Computed values

| crystal | space group | theory | result |
|---|---|---|---|
| Zr2AuGa3 | Fmmm | DFT-r2SCAN | resistivity times mean free path along worst axis 46.5 ×10⁻¹⁶ Ω m² |
| SrGe2F11 | Ima2 | DFT-r2SCAN | formation energy -2.74 eV per atom |
| TaPd4In | C2/m | DFT-r2SCAN | resistivity times mean free path along worst axis 19.0 ×10⁻¹⁶ Ω m² |
| Ba2MnSe2F2 | P-4m2 | DFT-r2SCAN | energy above hull 7 meV/atom; cohesive energy 4.77 eV/atom; density 5.17 g/cm³ |
| Y3Bi2As | P-3m1 | r2SCAN+rVV10 | bulk modulus 67 GPa |
| Mg12PdCu6 | Im-3 | DFT-r2SCAN | mean Bader charge (Mg) 1.43 e; mean Bader charge (Pd) -5.24 e; mean Bader charge (Cu) -1.99 e |
| YFeCo | P-6m2 | DFT-r2SCAN | elastic constant (C11) 199 GPa; elastic constant (C12) 114 GPa; elastic constant (C13) 50.5 GPa; elastic constant (C33) 166 GPa; elastic constant (C44) 50.6 GPa |
| YBe2B4O8(BO3) | Pna21 | DFT-r2SCAN | bulk over shear modulus 1.90; longitudinal sound speed 8.06 km/s; transverse sound speed 4.48 km/s; mean sound speed 4.99 km/s; Debye temperature 696 K; minimum lattice thermal conductivity 2.1 W/(m K) |
| Ca3Mn2Ir2O12 | P1 | r2SCAN+U | plasma frequency 1.57 eV; rms Fermi velocity 2.49 ×10⁵ m/s; resistivity times mean free path 53.8 ×10⁻¹⁶ Ω m²; lowest plasma frequency 1.48 eV; highest plasma frequency 1.69 eV; resistivity times mean free path along best axis 47.1 ×10⁻¹⁶ Ω m² |
| Pd5HgP | P4/mmm | DFT-r2SCAN | nearest neighbours (Pd–P) 2.41 Å; nearest neighbours (Pd–Hg) 2.79 Å |
| Ag3IrF6 | P21/c | DFT-r2SCAN | formation energy -1.34 eV per atom |
| VCoAs | F-43m | DFT-r2SCAN | nearest neighbours (Co–As) 2.38 Å; nearest neighbours (V–Co) 2.38 Å |
| Nb3W4Mo4 | C2/m | DFT-r2SCAN | reflectance (450 nm) 59 %; reflectance (550 nm) 57 %; reflectance (633 nm) 60 %; reflectance (650 nm) 61 % |
| Sr2RhZn | Amm2 | DFT-r2SCAN | colour CIELAB (L*) 77; colour CIELAB (a*) -2; colour CIELAB (b*) 2; colour CIELAB (C*) 3 |
| Rh2GaB2 | I4/mmm | DFT-r2SCAN | elastic constant (C11) 286 GPa; elastic constant (C12) 196 GPa; elastic constant (C13) 178 GPa; elastic constant (C33) 368 GPa; elastic constant (C44) 109 GPa; elastic constant (C66) 83.9 GPa |
| K3AgMnCl6 | R-3c | r2SCAN+U+rVV10 | largest spin moment within a sphere 4.49 μB; mean spin splitting in the top 1 eV of filled states 0.005 eV; mean spin splitting in the bottom 1 eV of empty states 0.008 eV; best other order less best altermagnet -0.1 meV per magnetic atom |
| ScTiRuO6 | P-31c | DFT-r2SCAN | formation energy -2.58 eV per atom |
| NbSb3(PO4)6 | R3 | DFT-HSE06 | calculated band gap 2.62 eV |
| Na3Mn2SbO6 | C2/m | r2SCAN+U | largest spin moment within a sphere 4.26 μB |
| Au3Ge | Pmm2 | DFT-r2SCAN | mean Bader basin volume (Au) 18.5 Å³; mean Bader basin volume (Ge) 15.6 Å³ |
| Hf2TiAl | Pmma | DFT-r2SCAN | quadrupole coupling size (Al) 6.80 MHz; highest NQR line (Al) 1.98 MHz |
| Sr5In5Sn | P-6m2 | DFT-r2SCAN | mean Bader charge (Sr) 1.28 e; mean Bader charge (In) -0.81 e; mean Bader charge (Sn) -2.33 e |
| KNaIn2Br4 | P2/m | r2SCAN+rVV10 | volume 33.0 Å³ per atom |
| La2AgAuZn4 | Amm2 | DFT-r2SCAN | elastic constant (C11) 95.0 GPa; elastic constant (C12) 59.5 GPa; elastic constant (C13) 59.8 GPa; elastic constant (C22) 128 GPa; elastic constant (C23) 47.2 GPa; elastic constant (C33) 123 GPa |
| Ca2La3NpN6 | P-1 | DFT-r2SCAN | site moments (Np) 1.82 μB |
| Er2MoO6 | C2/c | DFT-r2SCAN | electron mass (at 4° from c) 4.1 m_e; electron mass (at 4° from the normal to the bc plane) 28 m_e; electron mass (along b) 46 m_e |
| MnGaTeO6 | C2/c | DFT-HSE06 | sizes of the largest moments within atomic spheres (Mn) 3.44 μB |
| YPd2In2 | P4/nmm | DFT-r2SCAN | wavelength (dip in reflectance) 460 nm; reflectance (dip in reflectance) 41 % |
| ordered KAsSe1.5S0.5 | P1 | r2SCAN+rVV10 | electrons per atom (filled shells, K 3p) 6.0; band centre from the valence band top (filled shells, K 3p) -13.15 eV; electrons per atom (filled shells, As 4s) 1.8; band centre from the valence band top (filled shells, As 4s) -10.20 eV; electrons per atom (filled shells, As 4p) 2.8; electrons per atom (filled shells, Se 4p) 4.6 |
| RhSn4 | I41/acd | DFT-r2SCAN | elastic constant (C11) 125 GPa; elastic constant (C12) 52.8 GPa; elastic constant (C13) 53.4 GPa; elastic constant (C33) 101 GPa; elastic constant (C44) 41.0 GPa; elastic constant (C66) 36.3 GPa |
| HfNiPd | Amm2 | DFT-r2SCAN | mean Bader charge (Hf) 1.65 e; mean Bader charge (Ni) -0.61 e; mean Bader charge (Pd) -1.04 e |
| YNi9In2 | P4/mbm | DFT-r2SCAN | electrons per atom (filled shells, In 5p) 2.5; band centre from the Fermi level (filled shells, In 5p) -3.98 eV |